Calculated properties

Task: estimate the MACE-MPA-0 (machine-learned potential) result for Sc3SN2 in Immm, No. 71.
Answer: E_form -1.84 eV/atom

Task: estimate the LDA result for AlBN2 in Imm2, No. 44 (remark: doubtful: it includes the strain energy of another functional's geometry).
Answer: E_form -1.41 eV/atom

Q: What does LDA give for Sb4Se3Te2S in Pm, No. 6?
A: The E_form is -0.18 eV/atom.

Q: What does PBE give for K2ZrF6 in C2/c, No. 15 (remark: doubtful: it includes the strain energy of another functional's geometry)?
A: The E_form is -3.39 eV/atom.